Simulation summary

- cubic MgSe8Zn7 in F-43m, manganese at the zinc position (Mn_Zn), an ordered alloy, on the 4b site with 4 Se neighbours at a mean 2.47 Å: DD-RSH-CAM distance from the Mn atom to its nearest neighbour, Se (charge 0) 2.55 Å, displacement of the Mn atom from the lattice site (charge 0) 0.01 Å